Calculated properties

| Formula | Symmetry | System | Method | Remark | Result | experiment |
|---|---|---|---|---|---|---|
| LaNiGa2 | Cmmm | - | PBEsol | - | density 7.29 g/cm3; electronic DOS g(E_F) 0.74 per eV per atom | - |
| ReTeS | F-43m | - | HSE06 | - | theoretical smallest direct band-gap energy E_g,dir 1.15 eV | - |
| Li₂O₃Ti | Cmc2₁ | - | r2SCAN | - | density 2.76 g/cm3; ΔE vs. competing phases 70 meV per atom; atomization energy per atom 5.53 eV atom⁻¹ | Li2O3Ti (β, C2/c): density = 3.411 g/cm³ (ceramic, biphasic sample, nominal 90 mol% Li2O3Ti in Li4SiO4, XRD Rietveld refinement) |
| alpha-H₂LiN | - | - | r2SCAN | - | density 1.22 g/cm3; ΔE vs. competing phases -83 meV per atom; atomization energy per atom 3.32 eV atom⁻¹ | density = 1.178 g/cm³ (290.65 K) |
| CsLiO₄W | I4̄ | start: r²SCAN | G0W0 from r2SCAN | - | minimum direct G0W0 band gap (r2SCAN starting point) 7.40 eV; G₀W₀/r²SCAN gap difference E_g(direct) − E_g(fundamental) 0.00 eV | - |
| BiBr₂O₂Y | P2₁/m | - | HSE06 | - | theoretical bandgap energy 4.63 eV | - |
| LuTeCl | C2/m | - | vdW-DF-cx | - | density 6.13 g/cm3; ΔE vs. competing phases 85 meV per atom | - |
| Be-doped BAs (10^19.7 cm⁻³) grown at 725 °C with an anion share of 0.6 | - | - | Our DFT code (r2SCAN) | - | log10 of the hole concentration in cm⁻³ 19.70; acceptor ionization energy E_A 0.0464 eV; supersaturation expressed as a chemical potential difference 0.257 eV | - |
| orthorhombic GeS | Pnma | - | HSE06 | - | theoretical bandgap energy 1.71 eV | band gap = 1.6 eV |
| PdRaZn | P6₃/mmc | (101̄2)-oriented surface | r2SCAN | - | vacuum work function 2.65 eV | - |
| chalcopyrite As₂MgSi | - | - | the study of doping limits (r2SCAN, against HSE06's band edges) | - | p-type pinning energy relative to the VBM 0.02 eV; upper limit of the Fermi level under n-type doping, measured down from the CBM 0.07 eV | - |
| B in Si(001) (strain +3%, Δμ_As = −0.41 eV) | - | - | VASP (PBE) | - | clearing chemical potential -0.829 eV; distance to the nearest phase transition 0.35 eV; segregation energy ΔE_seg -0.122 eV | - |
| I₆Mg₂Pb | P3̄1m | (21̄1̄2)-oriented surface | r2SCAN+rVV10 | - | E_surf 0.20 J/m² | - |
| Be9Te6Se2Br2 | P-4m2 | - | HSE06 | - | theoretical smallest direct band-gap energy E_g,dir 2.72 eV | - |
| BrFeGd | P3̄m1 | - | r2SCAN+rVV10 | - | area-normalized exfoliation energy 14.7 meV/Å² | - |
| In recoil in InAs under −2.5% strain | - | - | PBEsol Born-Oppenheimer dynamics | - | threshold displacement energy 8.39 eV | - |
| CaNi2As2 | I4/mmm | (001) surface, no spin | PBE | - | E_surf 0.78 J/m² | - |
| Al₄Mn₃Zn | P4/nmm | (001)-oriented surface | learned potential, on a structure that it relaxed and DFT didn't | - | MLIP adsorption energy of Cl (MLIP-relaxed structure, no DFT relaxation) -1.21 eV | - |
| La3SnB | Pm-3m | - | r2SCAN+rVV10 | - | density 6.09 g/cm3; ΔE vs. competing phases 169 meV per atom; atomization energy per atom 4.94 eV atom⁻¹; electronic DOS g(E_F) 0.35 per eV per atom | - |
| Tl displaced from its lattice site in InP | - | - | PBEsol with the dimer method | - | E_a (return) 0.264 eV | - |
| a hole in rutile SiO2 | - | - | VASP (tuned hybrid, single points) | - | energy lowering from the delocalized to the self-trapped state -0.123 eV; activation energy for hopping 0.203 eV; optical depth (E_opt) 1.69 eV | - |
| NV⁻ center in 3C-SiC with C at a back site under (−1.3, −2, +1.5)% strain | - | - | Our DFT code (PBE, 216 sites) | - | longitudinal zero-field splitting 1122 MHz; ZFS parameter E 211 MHz; contact hyperfine parameter a for ¹³C on site C1 55.4 MHz; b(¹³C) at C1 28.5 MHz | - |
| SnS grown in a hydrogen ambient (10^−4 bar, 500 °C, anion share 1) with Na at a doping level of 10^19.7 cm⁻³ and given a post-growth anneal at 350 °C | - | - | VASP (PBEsol) | hydrogen from H2 or its compound with the anion, whichever gives it the lower chemical potential; in holes, at the solubility limit | log10 of the doping limit per cubic centimeter 20.48 | - |
| Li-doped CuI (10^15.1 cm⁻³) grown at 300 °C with an anion share of 1 | - | - | VASP (PBEsol with hybrid band edges) | - | log10 of the hole concentration in cm⁻³ 19.34; log₁₀ of the concentration of compensating charges in cm⁻³ 17.39; common logarithm of the solubility per cubic centimeter 21.36; supersaturation expressed as a chemical potential difference -0.712 eV | - |
| CN grafted onto the Si-polar (111) surface of 3C-SiC strained by +1% | - | - | VASP (PBE) | - | grafting energy E_graft 0.396 eV per site; IE 10.4 eV; electron affinity (E_vac − E_C) 9.16 eV | - |
| AcS | Fm3̄m | - | r2SCAN | - | formation energy per atom -2.30 eV atom⁻¹ | - |
| F₄KTl | P4/mmm | - | r2SCAN | - | formation energy per atom -2.38 eV atom⁻¹ | - |
| AgBa₂Ge | Pmmn | (001)-oriented surface | PBE | - | E_surf 0.24 J/m² | - |
| In2O3: In2O3 with 1 F and 2 H added, structure 4fee1d | - | - | Our DFT code (PBEsol) | - | E − E_initial 0.81 eV | - |
| Ba₃I₂In₂O₅ | I4/mmm | (001)-oriented surface | HSE06, with the vacuum from r2SCAN+rVV10 | - | HSE06 ionisation potential (IP) 7.14 eV; HSE06 electron affinity of the most stable surface 4.52 eV | - |
| K2NiF4-type CdCl₄Cs₂ | - | - | r2SCAN | - | density 3.62 g/cm3; ΔE vs. competing phases -9 meV per atom | - |
| AlBePt₂ | Fm3̄m | - | r2SCAN | - | density 13.58 g/cm3; atomization energy per atom 5.52 eV atom⁻¹; electronic DOS g(E_F) 0.406 per eV per atom | - |